Computed values

## V_Si + 3 H near the Si$_3$N$_4$/Si(001) interface, 3.8 Å into the Si from interface 1
hybrid DFT (HSE06) results
remark: one site in one model; not checked against measurements
binding energy (positive if bound) relative to 3 free H atoms (charge +1 before and after): 9.05 eV

## clean Rh(111), surface Rh atom (bonded to 9 Rh, and to Cl and Si of the adsorbate; 0.1 Å above the adsorbate-free surface's top heavy atom) beside the adsorbed product of the step SiCl4 → SiCl3* + Cl*, coverage 1.01 per nm²
r2SCAN ΔSCF on r2SCAN+rVV10 geometries results
remark: its lab check passed, but had no case like this; the product may have lower forms
core-level Rh 3d5/2 binding energy (from the Fermi level, calibrated to one measured line): 306.93 eV
core-level Rh 3d5/2 binding-energy shift (relative to the substrate's own line): -0.29 eV
initial-state part of the Rh 3d5/2 shift (relative to the substrate's own line): -0.36 eV
final-state (screening) part of the Rh 3d5/2 shift (relative to the substrate's own line): 0.07 eV

## Al$_2$O$_3$ on (0001) GaN, Al atom (bonded to 4 O at 1.76 to 1.81 Å; 2.3 Å from the defect's centre; 4.7 Å into the amorphous Al2O3 from the interface at the Ga face (0001) of GaN) at interstitial H (charge +1; 2.6 Å into the amorphous Al2O3 from the interface at the Ga face (0001) of GaN) in a stack
r2SCAN ΔSCF on HSE06 geometries results
remark: atoms' shifts narrowly missed their lab check; one small model of the interface; the glass has partly ordered; the frozen core made Al's shifts 12% off in test molecules
core-level Al 2p binding-energy shift (relative to the same atom without the defect): 0.93 eV

## β-Ga$_2$O$_3$, Mg$_{\mathrm{Ga}}$–In$_{\mathrm{Ga}}$ pair, charge -1, on the Ga site with 6 O at 1.94 to 2.07 Å, atom: Mg with 6 O at 1.98 to 2.15 Å, part of the defect
DFT (r2SCAN) results
Bader charge of Mg (ground state): 1.69 e

## amorphous Ga-Zn oxide (Ga:Zn = 1:1), Zn atom (bonded to 3 O at 1.90 to 1.94 Å), defect-free, quenched sample 5
LAK on r2SCAN geometries results
remark: such values missed their lab check; a learned potential made the glass
quadrupole coupling C_Q of ⁶⁷Zn: 50.2 MHz

## bare InP(110), etch step *PH2 + *PH → *P + PH3(g) (PH3 forming from PH2 and a neighbouring PH; once the site has reacted with 3 HBr), 1.47 nm² cell
HSE06-D3(BJ)//r2SCAN+rVV10 results
remark: not checked against measurements; a higher saddle may lie on the way; the initial surface may have a lower form; the reference surface relaxed to a lower form; the saddle covers only a later part of the step; the saddle covers only part of the step
reverse barrier (from the adsorbed products): 0.28 eV

## 2H-phase MoS$_2$ (P63/mmc) with 2.08% N-for-S substitution (dopant concentration 7.7×10²⁰ cm⁻³), bulk layered crystal, periodic array of neutral dopants, at the undoped r2SCAN+rVV10 lattice, no spin-orbit coupling
TASK on r2SCAN+rVV10 geometries results
remark: the same calculation in HSE06 missed its lab check
optical effective mass (undoped host with as many holes in rigid bands): 0.821 m_e
unscreened plasma energy (undoped host with as many holes in rigid bands): 1.14 eV

## low-cristobalite SiO$_2$(101) with 4.9 single silanol groups per square nanometre, reaction O-Ru(C5H5)* + O3 → O-Ru(C5H5O3)* (oxidant's insertion; following O-H* + RuCp2 → O-Ru(C5H5)* + CpH; the grafted Ru is bonded to one O and one OH of the surface), 1.63 nm² cell
RPBE//r2SCAN+rVV10 results
remark: not checked against measurements; the surface has already gained unpaired spins
adsorption energy before reaction (negative if bound): -0.44 eV

## thermal ALD of Ti5Si3 on Si/Ti-terminated Ti5Si3(0001) from TiCpCl3, then Si3H8, doses: 10 Pa for 2 s then 100 Pa for 10 s, with 5 s purges
a mean-field microkinetic model on optB88-vdW//rev-vdW-DF2 (worse than guessing on published processes) results
remark: this model missed its lab check; the model has no sink for the precursor's carbon, so any that stays limits growth; no growth of Ti5Si3, with solid SiC favoured; that may be false, as this functional puts deposition too far uphill
net Si growth per cycle (300 °C): 0.00 atoms/nm²
net Ti growth per cycle (300 °C): 0.00 atoms/nm²
net Si growth per cycle (400 °C): 0.00 atoms/nm²
net Ti growth per cycle (400 °C): 0.00 atoms/nm²

## Si(001)-(2×1) slab with the remaining surface sites passivated by hydrogen, band of the antisymmetric Si-H stretch of SiH3 bonded to Si (mixed with the antisymmetric Si-H stretch of SiH3 bonded to C; one mode per cell) at the reacting site after the step Si2H6(g) → SiH3* + SiH3* (at the two atoms of one dimer (bare Si and bare C)), 2.4 nm² cell
rev-vdW-DF2 results
remark: the product may have lower forms
harmonic wavenumber: 2141 cm-1

## F on Te's site in free-standing monolayer GaTe
hybrid DFT (HSE06) results
remark: such values missed their lab check
transition level above valence band (+1/0): 1.11 eV
transition level below conduction band (+1/0): 1.06 eV
transition level relative to the vacuum level (+1/0): -4.62 eV
transition level above valence band (0/-1): 1.36 eV
transition level below conduction band (0/-1): 0.82 eV
transition level relative to the vacuum level (0/-1): -4.37 eV

## elementary step (CH₃)₂NNH₂* → CH₃N(CH₂)NH₂* + H* on Ir(111) precovered with 1.9 cyclopentadienyl groups per nm², 1.61 nm² cell
harmonic transition-state theory on r2SCAN+rVV10//rev-vdW-DF2 results
remark: the same calculation in rev-vdW-DF2 missed its lab check on clean surfaces' barriers; the layer has a lower arrangement that the search missed; may be too fast, as any rise to the separated fragments isn't counted
log10 of the forward rate constant in s⁻¹ (200 °C): 6.1
log10 of the forward rate constant in s⁻¹ (300 °C): 7.3
log10 of the forward rate constant in s⁻¹ (400 °C): 8.1